{"compound": "structurally amorphous Ni45Al30N25", "system": "melt-and-quench model, FM starting guess for the moments", "method": "GGA-PBEsol", "remark": "its elements have begun to separate, so it may depend on the cell's size; a learned potential made the glass", "typical nearest-neighbour N–N separation [angstrom]": 2.78, "typical nearest-neighbor distance d_NN from N sites to Al atoms [angstrom]": 1.88, "typical nearest-neighbor distance d_NN from N sites to Ni atoms [angstrom]": 1.94, "typical nearest-neighbour Al–Al separation [angstrom]": 2.72, "typical nearest-neighbor distance d_NN from Al sites to Ni atoms [angstrom]": 2.40, "typical nearest-neighbour Ni–Ni separation [angstrom]": 2.39}